Calculated properties

Task: estimate the DFT-r2SCAN result for HfSn3O8 (No. 111) (under 4 GPa pressure).
Answer: hole effective mass m_h* harmonically averaged over directions 1.285 m0

Task: estimate the AM05 result for Na3Ag2Cl5 (No. 12) (remark: doubtful).
Answer: hole effective mass m_h* harmonically averaged over directions 2.071 m0